DFT results

## SrHfO3 (Cmcm), on the lattice of SrPtO3
G0W0+BSE results
electron–hole binding energy of the lowest direct excitonic state: 0.527 eV
index of refraction n at a wavelength of 589 nm accounting for electron-hole attraction: 2.024

## GaAlWO6 (P-31c), on the lattice of InAlWO6
HSE06+BSE results
electron–hole binding energy of the lowest direct excitonic state: 0.694 eV
index of refraction n at a wavelength of 589 nm accounting for electron-hole attraction: 2.355